Computed values

Q: What does r2SCAN with HSE06 band edges give for a fluorine-on-chlorine antisite (F_Cl) in matlockite-type strontium fluorochloride (P4/nmm, No. 129) (in the growth that favours it most)?
A: The formation energy in the 0 charge state with the Fermi level at the valence band maximum is 0.67 eV, the formation energy in the -1 charge state with the Fermi level at the valence band maximum is 7.89 eV and the formation energy in the -2 charge state with the Fermi level at the valence band maximum is 15.45 eV.